1. the reaction cyclo[C(CH2CH3)CH2CH2CH2CH2CH2]* → cyclo[C(CH2CH3)CH2CH2CH2CH2CH]* + H* on Mo(111): r²SCAN+rVV10//rev-vdW-DF2 (remark: the same calculation in rev-vdW-DF2 missed its lab check) activation barrier from the adsorbed reactant 0.25 eV
2. SiN* + * → N* + Si* on Rh(211), with * a surface site: RPBE//rev-vdW-DF2 activation barrier from the adsorbed reactant 0.72 eV
3. dissociation of BH2N(C(CH3)(NCH3))(CH3)* into BHN(C(CH3)(NCH3))(CH3)* and H* on Ru(10-15): optB88-vdW//rev-vdW-DF2 (remark: the same calculation in rev-vdW-DF2 missed its lab check) activation barrier from the adsorbed reactant 0.18 eV, energy of the transition state relative to the gas-phase reactant -3.24 eV
4. the reaction SiHCl2* → SiHCl* + Cl* on Ir(111): r²SCAN+rVV10//rev-vdW-DF2 (remark: the same calculation in rev-vdW-DF2 missed its lab check) activation barrier from the adsorbed reactant 0.23 eV
5. SiClI2(ads) → SiClI(ads) + I(ads) on Si-terminated TaSi2(10-12): rev-vdW-DF2 (remark: this method missed its lab check) activation barrier from the adsorbed reactant 0.09 eV
6. reaction Al(CH3CH(CH2)CH3)3* → Al(CH3CH(CH2)CH3)2* + CH3CH(CH2)CH3* on Al/Ni-terminated NiAl(110) precovered with 3.0 (Cp) per nm², slab area 1.64 × 10⁻¹⁴ cm² per cell: r²SCAN+rVV10//rev-vdW-DF2 (remark: the same calculation in rev-vdW-DF2 missed its lab check on clean surfaces' barriers; it may split as it lands; the barrier may be too high, as the path starts above the reactants' lowest state; the saddle has no imaginary mode on a rigid slab) activation barrier from the adsorbed reactant 1.83 eV